At the HSE06 hybrid DFT level, Y2Zr6SO [Fm-3m] shows a calculated energy band gap of 0.00 eV.
At the r2SCAN meta-GGA level, Cu7Fe [I4/mmm] shows a magnetic moment of 0.00 μB/atom.
At the r2SCAN+rVV10 level, NbRu3 [I4/mmm] (-3.6% uniaxial strain along [001]) shows a calculated energy band gap of 0.00 eV. In experiments on unstrained NbRu3 (phase not stated), the band gap is 0 eV (a metal, no gap).
At the r2SCAN meta-GGA level, TiZrThO6 [No. 8] (+1.6% uniaxial strain along [100]) (remark: doubtful: two programs disagree under PBEsol) shows a CBM effective mass of 3.90 m_e.